Calculated properties

According to r2SCAN, the (11-21) surface of Ba3Ta4O12 in P-6m2 has a γ_surf of 1.04 J/m². At the r2SCAN level, the (101) surface of TiHg in P4/mmm shows a γ_surf of 1.32 J/m². According to r2SCAN, the (103) surface of CdIn2SnAs4 in I-42m has a γ_surf of 0.62 J/m². According to r2SCAN, the (211) surface of C15 LaRh2 in Fd-3m has a γ_surf of 1.64 J/m². At the r2SCAN level, the (101) surface of ScFe4Al8 in I4/mmm shows a γ_surf of 1.91 J/m². At the r2SCAN level, the (001) surface of Nb4CoSi in P4/mcc (no spin) shows a γ_surf of 2.68 J/m². According to r2SCAN+D4, the (12-2) surface of C12N2Br2F8 in P21/c has a γ_surf of 0.12 J/m². At the r2SCAN level, the (10-10) surface of Ti3TaGa2N2 in P3m1 shows a γ_surf of 1.75 J/m². At the r2SCAN level, the (110) surface of La12Ni6Te in Im-3 (no spin) shows a γ_surf of 0.71 J/m². At the r2SCAN level, the (31-42) surface of NdCo12B6 in R-3m shows a γ_surf of 2.75 J/m². At the r2SCAN level, the (10-1) surface of Mg6SeS5 in C2/m shows a γ_surf of 0.47 J/m². According to r2SCAN+rVV10, the (210) surface of Cd4SeS3 in Pmn21 has a γ_surf of 0.50 J/m².